{"formula": "CoFe", "sg": "Cmmm", "case": "(010) surface, 15.9 Å film", "xc": "GGA-PBEsol", "mean NN distance [Å]": 2.398, "height difference between the highest and lowest nuclei in the film [Å]": 14.04, "smallest interatomic separation [Å]": 2.349}
{"formula": "Ge₂S₄SeSn₂Te₃", "case": "freestanding sheet", "xc": "GGA-PBE", "mean NN distance [Å]": 2.604, "height difference Δz between the highest and lowest atoms [Å]": 3.662, "lattice parameter a [Å]": 3.692, "b lattice parameter [Å]": 13.14, "Se–neighbour distance averaged over the 3 closest atoms [Å]": 2.719, "Te–neighbour distance averaged over the 3 closest atoms [Å]": 2.841}
{"formula": "copper(I) gallium oxide", "sg": "R3m", "case": "freestanding sheet, 1L", "xc": "rev-vdW-DF2", "mean NN distance [Å]": 1.901, "height difference Δz between the highest and lowest atoms [Å]": 8.817, "lattice parameter a [Å]": 3.093}
{"formula": "monoclinic gallium monotelluride", "sg": "C2/m", "case": "freestanding sheet, 1L", "xc": "PBE+D3(BJ)", "mean NN distance [Å]": 2.554, "height difference Δz between the highest and lowest atoms [Å]": 5.465, "lattice parameter a [Å]": 4.199, "b lattice parameter [Å]": 23.25}